1. InGa2B2Bi5 [#160]: r2SCAN volume 28.7 Å³ per atom